According to GAM, the CsTl$_4$I$_5$ (001) surface in Immm (12.5 Å thin film) (remark: doubtful: it includes the strain energy of another functional's geometry) has a surface energy of 0.14 J/m2.
According to AM05, the (11-20) surface of AuCrTe2 in R-3m (7.9 Å film) (remark: doubtful: it includes the strain energy of another functional's geometry) has a surface energy of 0.42 J/m2.
At the r²SCAN level, the Ta$_2$Ni$_3$Zn (10$\bar{1}$0) surface in P6$_3$/mmc (12.6 Å thin film) shows a surface energy of 2.79 J/m2.
At the GGA-PBEsol level, the TiMo$_2$ (110) surface in I4/mmm (8.8 Å thin film) shows a surface energy of 2.71 J/m2.
According to r²SCAN, the (110) surface of NiAg8 in I4/mmm (12.0 Å film) has a surface energy of 0.98 J/m2.
At the optB86b-vdW level, the iridium monoboride (11$\bar{2}$0) surface in P$\bar{6}$m2 (10.6 Å thin film) (remark: doubtful: it includes the strain energy of another functional's geometry) shows a surface energy of 2.63 J/m2.
At the HSE level, the CuTiGe (010) surface in Pnma (9.5 Å thin film) (remark: doubtful: it includes the strain energy of another functional's geometry) shows a surface energy of 1.86 J/m2.
According to HSE, the BeGeN$_2$ (100) surface in Pna2$_1$ (7.7 Å thin film) has a surface energy of 2.13 J/m2.
At the HSE level, the (110) surface of BaSiF6 in Fm-3m (9.0 Å film) shows a surface energy of 0.51 J/m2.
According to GGA-PBEsol, the SrAu$_3$ (11$\bar{2}$0) surface in R$\bar{3}$m (11.7 Å thin film) has a surface energy of 0.87 J/m2.
At the vdW-DF2 level, the Mn$_3$Ni (10$\bar{1}$0) surface in P6$_3$/mmc (12.8 Å thin film) (remark: doubtful: it includes the strain energy of another functional's geometry) shows a surface energy of 2.07 J/m2.
At the r2SCAN+D3(BJ) level, the (010) surface of Al2AsSb in Pmc21 (14.4 Å film) (remark: doubtful: it includes the strain energy of another functional's geometry) shows a surface energy of 0.75 J/m2.